Relaxed structures from a DFT study of the reaction Ru(Me-amd)2(CO)2* + O* → Ru(Me-amd)(CO)2* + CH3NC(CH3)(O)NCH3* on Ru(10-15) precovered with 5.9 O per nm²

They can include metastable forms and reference structures, such as a clean host or a free molecule. Learned potentials proposed many of the starting structures, and made any amorphous part.

A slab (O10Ru100), relaxed in rev-vdW-DF2 with the first 50 atoms held:
110
Lattice="14.2115 0 0 -6.4626 11.9131 0 0 0 25" pbc="T T F"
Ru 7.378 0.919 6
Ru 6.086 3.301 6
Ru 4.793 5.684 6
Ru 3.501 8.067 6
Ru 2.208 10.449 6
Ru 0.273 0.148 6.134
Ru -1.02 2.53 6.134
Ru -2.312 4.913 6.134
Ru -3.605 7.296 6.134
Ru -4.897 9.678 6.134
Ru 4.793 1.058 6.803
Ru 3.501 3.441 6.803
Ru 2.208 5.824 6.803
Ru 0.916 8.206 6.803
Ru -0.377 10.589 6.803
Ru 11.899 0.287 6.937
Ru 10.607 2.67 6.937
Ru 9.314 5.053 6.937
Ru 8.022 7.435 6.937
Ru 6.729 9.818 6.937
Ru 2.208 1.198 7.607
Ru 0.916 3.581 7.607
Ru -0.377 5.963 7.607
Ru -1.669 8.346 7.607
Ru -2.962 10.729 7.607
Ru 9.314 0.427 7.741
Ru 8.022 2.81 7.741
Ru 6.729 5.192 7.741
Ru 5.437 7.575 7.741
Ru 4.144 9.957 7.741
Ru -0.377 1.338 8.411
Ru -1.669 3.72 8.411
Ru -2.962 6.103 8.411
Ru -4.254 8.485 8.411
Ru -5.547 10.868 8.411
Ru 6.729 0.567 8.544
Ru 5.437 2.949 8.544
Ru 4.144 5.332 8.544
Ru 2.852 7.714 8.544
Ru 1.559 10.097 8.544
Ru 11.25 1.477 9.214
Ru 9.957 3.86 9.214
Ru 8.665 6.242 9.214
Ru 7.372 8.625 9.214
Ru 6.08 11.008 9.214
Ru 4.144 0.706 9.348
Ru 2.852 3.089 9.348
Ru 1.559 5.471 9.348
Ru 0.267 7.854 9.348
Ru -1.026 10.237 9.348
Ru 8.696 1.627 10.023
Ru 7.381 3.997 10.021
Ru 6.09 6.4 10.014
Ru 4.785 8.775 10.002
Ru 3.498 11.15 9.994
Ru 1.563 0.853 10.137
Ru -1.014 5.599 10.127
Ru -2.324 7.992 10.1
Ru 0.274 3.227 10.158
Ru -3.592 10.371 10.16
Ru 6.071 1.76 10.796
Ru 4.789 4.143 10.801
Ru 3.476 6.52 10.843
Ru 2.181 8.915 10.813
Ru 0.899 11.288 10.792
Ru 13.174 0.979 10.918
Ru 11.873 3.357 10.924
Ru 10.587 5.739 10.925
Ru 9.267 8.113 10.934
Ru 8.023 10.532 10.926
Ru 3.485 1.879 11.643
Ru 2.158 4.307 11.6
Ru 0.914 6.627 11.593
Ru -0.372 9.057 11.644
Ru -1.7 11.424 11.64
Ru 9.284 3.51 11.737
Ru 7.979 5.867 11.744
Ru 10.608 1.139 11.772
Ru 6.759 8.25 11.767
Ru 5.44 10.699 11.81
Ru -1.678 6.767 12.334
Ru -0.341 4.486 12.363
Ru -4.193 11.557 12.368
Ru 7.942 1.244 12.472
Ru 1.027 2.099 12.494
Ru 6.661 3.648 12.487
Ru 5.429 5.991 12.457
Ru 4.056 8.379 12.521
Ru -2.974 9.159 12.451
Ru 2.748 10.809 12.473
Ru 11.204 4.635 13.112
Ru 9.945 6.809 13.146
Ru 8.691 9.326 13.146
Ru 5.516 1.457 13.248
Ru 12.561 2.184 13.191
O 5.692 9.191 13.196
Ru 0.329 11.008 13.246
Ru 7.397 11.735 13.216
Ru 4.173 3.752 13.308
O -1.294 8.458 13.332
Ru 1.614 8.673 13.316
O 11.846 0.272 13.434
Ru 2.917 6.204 13.391
O 2.85 2.13 13.532
O -1.351 3.978 13.991
O -5.168 11.082 14.045
O -3.972 8.493 14.105
O 0.02 1.588 14.166
O 3.446 4.864 14.638
O 2.073 7.471 14.625
